Computed values

Compound; Symmetry; Functional; Enthalpy of formation [eV atom⁻¹]
C6H10CoN2O8; C2/c, #15; r2SCAN+U+rVV10; -0.78
BaCa2PuCl8; P2/m, #10; r2SCAN+rVV10; -2.66
Rh8Zn; I4/mmm; r2SCAN; -0.04
YZrTe3; P21/m, #11; r2SCAN+rVV10; -1.29